* YScCSe in R3m, (11-20) surface, 8.9 Å film: DFT-LDA theoretical smallest direct gap 0.641 eV
* YLuH2O2S2 in No. 6: LAK theoretical band gap 3.2 eV
* MgLaAu4Zn2(10-10) slab in No. 166, 6.4 Å slab: HSE density of states within about 0.2 eV of the Fermi level 0.412 states/eV per atom
* rock-salt SrO in Fm-3m, Ta substituting for Sr, 1 in 16: vdW-DF2 (remark: doubtful: the cell isn't fully relaxed) substitution energy 5.5 eV
* Rb2CuTaS4(100) slab in No. 70, 5.5 Å slab: HSE theoretical band gap 1.5 eV
* Rb2PdI6 (rubidium hexaiodopalladate) in No. 87, (101) facet, 6.3 Å slab: LAK electron affinity 5.0 eV
* Hf6HgBiPb in No. 174: PET-OMAD-S (machine-learned potential) bulk modulus 112 GPa
* LiThNSe in No. 166, point defect Pb_Li, 1 out of 8: GGA-PBEsol (remark: doubtful: the moment doesn't fit the electron count, so bands are partly filled on this k-mesh) net spin moment of the cell 0.552 μB, largest spin moment on one atom 0.063 μB
* CuAgGaAlTe4 in No. 5: r²SCAN theoretical band gap 0.4 eV
* ScAuZnAl, (110) film, about 9 Å thick, with Cd for the outermost Zn: HSE density of states within about 0.2 eV of the Fermi level 0.294 states/eV per atom
* ScSbSe2Te in Cm, sheet, 1 layer: rVV10 (remark: doubtful) electron affinity 4.0 eV
* Ti2NbIn in P4/mmm, (110) surface, 9.4 Å film: HSE work function 4.5 eV
* MnRh5Cu2(100) slab in No. 139, 3.8 Å slab: r²SCAN net moment 1.2 μB per atom
* Ca3Sn in No. 176: r2SCAN+D3(BJ) energy of formation -0.6 eV per atom
* Hf4CN2 in No. 119, point defect Cl_N (site 1 of 2), 1 out of 10: rev-vdW-DF2 density of states within about 0.4 eV of the Fermi level 0.469 states/eV per atom
* HgZn3S4 in No. 6: vdW-DF-cx theoretical widest gap near the Fermi level 1.063 eV, theoretical gap between filled and empty levels 1.063 eV
* Sc2Pd2Sn(100) slab in No. 127, 7.5 Å slab: PBEsol+DMFT largest lasting moment of a d shell in the paramagnet 0.016 μB, largest instantaneous moment of a d shell 0.762 μB, mass enhancement of the quasiparticles 1.004
* La5Se4S in No. 139: PET-OMAD-S (machine-learned potential) bulk modulus 80 GPa
* TiMnFePt in No. 216, point defect Pt_Fe[0], supercell size: 32 atoms: GGA-PBEsol density of states within about 0.4 eV of the Fermi level 0.675 states/eV per atom, spin polarisation near the Fermi level 11.88 %, net spin moment of the cell 39.83 μB, largest spin moment on one atom 3.405 μB
* EuCd2Sb2(0001) slab in No. 164, 14.9 Å slab: PBEsol+SOC (remark: doubtful) density of states within about 0.2 eV of the Fermi level 0.844 states/eV per atom
* ThNiAl(10-10) slab in No. 189, 18.0 Å slab: rVV10 work function 3.3 eV
* Au5Cu, slab cut parallel to the (010) plane, t_film ≈ 8 Å, surface ∥ parent {11-20}_hex, Pd replacing the outermost Au: optPBE-vdW work function 5.1 eV
* FeTi2Si2(100) slab in No. 127, 12.0 Å slab: r²SCAN (remark: doubtful) surface energy 2.4 J/m²
* RbAg3Se2 in No. 12: MACE-MPA-0 (machine-learned potential) energy of formation -0.4 eV per atom